Cu (111), bare, reaction HfCp(NMe2)3 → C11H22HfN3* + H* (by C-H scission; HfCp(NMe2)3 = (cyclopentadienyl)tris(dimethylamido)hafnium) at a full inhibitor layer of hexafluoroacetylacetone (enol) (bound by Hhfac → C5HO2F6* + ½ H2; 2.7 per nm²), in-plane cell area 1.48 nm², pressure of the gas 10 Pa; transition-state theory on optB88-vdW//r2SCAN+rVV10 (remark: not checked against measurements; a product has no bond to the surface, and might desorb; an unconfirmed saddle; assumes that the H is carried off; the inhibitors move aside, over an unknown barrier; with estimated vibrations); log10 of the net rate per site in s⁻¹, ignoring competing reactions (150 °C) -7.6; log10 of the net rate per site in s⁻¹, ignoring competing reactions (250 °C) -6.7; log10 of the net rate per site in s⁻¹, ignoring competing reactions (350 °C) -6.0